Calculated properties

When Ag2CdSiS4 (I-42m) is calculated with DFT (r2SCAN) (remark: signs depend on the cell's orientation), the electronic term of the EO tensor element r41 is 0.80 pm/V and the electronic term of the EO tensor element r63 is 0.82 pm/V.

We ran HSE06 with spin–orbit coupling on hole-type charge carriers in Ba2SrO3 (P-3m1) and found that its S at carrier concentration 1e+18 cm⁻³ and T = 600 K is 827 μV/K, its S at carrier concentration 1e+19 cm⁻³ and T = 600 K is 629 μV/K, its S at carrier concentration 1e+20 cm⁻³ and T = 600 K is 431 μV/K and its S at carrier concentration 1e+21 cm⁻³ and T = 600 K is 240 μV/K.